DFT results

* beta-gallia in No. 12, zinc dopant on a gallium site next to a tin dopant on a gallium site, charge +1, spin 1/2, on the Ga site with 4 O at a mean 1.84 Å and the Ga site with 6 O at a mean 2.00 Å, about Cs symmetry, nucleus: O with 3 Ga at 1.84 to 1.92 Å, 2.78 Å from the atom with the most spin, mean of 2 alike: HSE principal ¹⁷O hyperfine value (smallest in size) 1.43 MHz, principal ¹⁷O hyperfine value (middle in size) 1.49 MHz, principal ¹⁷O hyperfine value (largest in size) -10.5 MHz, core-polarization part of the isotropic ¹⁷O hyperfine coupling 3.01 MHz
* monoclinic ZrO2 in P21/c, Ga on Zr's site next to N on O's site, charge -1, spin 1/2, on the O site with 3 Zr at a mean 2.09 Å, about C1 symmetry, nucleus: O with 3 Zr at 2.05 to 2.17 Å, 2.8 Å from the atom with the most spin: HSE (remark: this charge is never the stable one) principal ¹⁷O hyperfine value (smallest in size) -6.02 MHz, principal ¹⁷O hyperfine value (middle in size) -6.29 MHz, principal ¹⁷O hyperfine value (largest in size) -22.4 MHz, core-polarization part of the isotropic ¹⁷O hyperfine coupling 4.36 MHz
* monoclinic HfO2 in P21/c, Br on O's site, charge 0, spin 1/2, on the O site with 3 Hf at a mean 2.08 Å, about C1 symmetry, nucleus: O with 4 Hf at 2.08 to 2.29 Å, 2.08 Å from the atom with the most spin: HSE principal ¹⁷O hyperfine value (smallest in size) 6.48 MHz, principal ¹⁷O hyperfine value (middle in size) 9.12 MHz, principal ¹⁷O hyperfine value (largest in size) -13.4 MHz, core-polarization part of the isotropic ¹⁷O hyperfine coupling 3.35 MHz
* corundum (aluminium oxide), zinc dopant on an aluminum site next to a magnesium dopant on an aluminum site, charge -1, spin 1/2, about C1 symmetry, nucleus: O with 3 Al at 1.83 to 1.96 Å and 1 Zn at 2.12 Å, 2.52 Å from the atom with the most spin: HSE (remark: HSE06, which gave the structure, may spread the hole too far) principal ¹⁷O hyperfine value (smallest in size) 3.45 MHz, principal ¹⁷O hyperfine value (middle in size) 3.68 MHz, principal ¹⁷O hyperfine value (largest in size) -35.4 MHz, core-polarization part of the isotropic ¹⁷O hyperfine coupling 10.6 MHz
* cubic Y2O3 in Ia-3, Al on Y's site, charge -1, spin 1/2, on the Y site with 6 O at a mean 2.28 Å, about C1 symmetry, nucleus: O with 4 Y at 2.21 to 2.37 Å, 2.37 Å from the atom with the most spin: HSE principal ¹⁷O hyperfine value (smallest in size) -13.1 MHz, principal ¹⁷O hyperfine value (middle in size) -13.4 MHz, principal ¹⁷O hyperfine value (largest in size) -21.6 MHz, core-polarization part of the isotropic ¹⁷O hyperfine coupling 1.67 MHz
* hafnium zirconate (HfZrO₄) in No. 7, silicon dopant on a hafnium site next to a lanthanum dopant on a zirconium site, polar orthorhombic phase, Hf and Zr in alternate (001) planes, charge 0, spin 1/2, about C1 symmetry, nucleus: O with 2 Hf at 2.09 to 2.22 Å, 1 O at 2.19 Å and 1 Zr at 2.20 Å, 2.19 Å from the atom with the most spin: HSE (remark: a lower, rearranged state exists) principal ¹⁷O hyperfine value (smallest in size) -7.26 MHz, principal ¹⁷O hyperfine value (middle in size) -8.55 MHz, principal ¹⁷O hyperfine value (largest in size) -185 MHz, core-polarization part of the isotropic ¹⁷O hyperfine coupling 50.7 MHz
* hafnium orthosilicate (HfSiO₄) in No. 141, silicon-on-hafnium antisite defect next to a boron dopant on a silicon site, charge -2, spin 1/2, about Cs symmetry, nucleus: O with 2 Si at 1.63 to 1.80 Å and 1 Hf at 2.38 Å, 1.8 Å from the atom with the most spin: HSE principal ¹⁷O hyperfine value (smallest in size) -102 MHz, principal ¹⁷O hyperfine value (middle in size) -103 MHz, principal ¹⁷O hyperfine value (largest in size) -123 MHz, core-polarization part of the isotropic ¹⁷O hyperfine coupling 3.57 MHz
* zinc(II) oxide (ZnO), lithium interstitial defect next to a copper dopant on a zinc site, charge +1, spin 1/2, about C1 symmetry, nucleus: O with 4 Zn at 1.96 to 1.98 Å, 4.87 Å from the atom with the most spin: HSE principal ¹⁷O hyperfine value (smallest in size) -0.64 MHz, principal ¹⁷O hyperfine value (middle in size) -0.65 MHz, principal ¹⁷O hyperfine value (largest in size) -2.53 MHz, core-polarization part of the isotropic ¹⁷O hyperfine coupling 0.46 MHz
* indium gallium zinc oxide (InGaZnO₄) in No. 10, tungsten dopant on a gallium site, Ga and Zn ordered in rows, charge +1, spin 1, about Cs symmetry, nucleus: O with 1 W at 2.03 Å and 3 In at 2.21 to 2.26 Å, 2.03 Å from the atom with the most spin: HSE principal ¹⁷O hyperfine value (smallest in size) -2.46 MHz, principal ¹⁷O hyperfine value (middle in size) -2.85 MHz, principal ¹⁷O hyperfine value (largest in size) 6.69 MHz, core-polarization part of the isotropic ¹⁷O hyperfine coupling 2.96 MHz
* anatase (titania), chromium dopant on a titanium site, charge 0, spin 1, about C2v symmetry, nucleus: O with 2 Ti at 1.90 to 1.96 Å and 1 Cr at 1.95 Å, 1.95 Å from the atom with the most spin, mean of 2 alike: HSE principal ¹⁷O hyperfine value (smallest in size) 0.34 MHz, principal ¹⁷O hyperfine value (middle in size) 0.95 MHz, principal ¹⁷O hyperfine value (largest in size) 5.71 MHz, core-polarization part of the isotropic ¹⁷O hyperfine coupling 0.95 MHz
* magnesia (MgO), missing magnesium atom next to a titanium dopant on a magnesium site, charge +1, spin 1/2, about Cs symmetry, nucleus: O with 5 Mg at 2.12 to 2.23 Å, with the most spin: HSE (remark: HSE06, which gave the structure, may spread the hole too far) principal ¹⁷O hyperfine value (smallest in size) 68.6 MHz, principal ¹⁷O hyperfine value (middle in size) 68.7 MHz, principal ¹⁷O hyperfine value (largest in size) -277 MHz, core-polarization part of the isotropic ¹⁷O hyperfine coupling 96.8 MHz
* rutile germanium oxide, hydrogen interstitial defect next to an arsenic dopant on a germanium site, charge +1, spin 1/2, about C1 symmetry, nucleus: O with 2 Ge at 1.87 to 1.90 Å and 1 As at 1.97 Å, 1.97 Å from the atom with the most spin: HSE (remark: this charge is never the stable one) principal ¹⁷O hyperfine value (smallest in size) -96.2 MHz, principal ¹⁷O hyperfine value (middle in size) -97.1 MHz, principal ¹⁷O hyperfine value (largest in size) -137 MHz, core-polarization part of the isotropic ¹⁷O hyperfine coupling 9.21 MHz
* A-type lanthanum(III) oxide, hydrogen interstitial defect next to a germanium dopant on a lanthanum site, charge +1, spin 1/2, about Cs symmetry, nucleus: O with 1 H at 0.98 Å and 5 La at 2.58 to 2.85 Å, 3.28 Å from the atom with the most spin: HSE (remark: this charge is never the stable one) principal ¹⁷O hyperfine value (smallest in size) -11.0 MHz, principal ¹⁷O hyperfine value (middle in size) -11.1 MHz, principal ¹⁷O hyperfine value (largest in size) -22.3 MHz, core-polarization part of the isotropic ¹⁷O hyperfine coupling 2.71 MHz
* alpha-quartz SiO2 in P3221, Ga on Si's site next to interstitial K, charge +1, spin 1/2, about C1 symmetry, nucleus: O with 1 Si at 1.62 Å, 1 Ga at 1.81 Å and 1 K at 2.77 Å, 2.47 Å from the atom with the most spin: HSE (remark: HSE06, which gave the structure, may spread the hole too far) principal ¹⁷O hyperfine value (smallest in size) 11.2 MHz, principal ¹⁷O hyperfine value (middle in size) 11.8 MHz, principal ¹⁷O hyperfine value (largest in size) -99.8 MHz, core-polarization part of the isotropic ¹⁷O hyperfine coupling 31.1 MHz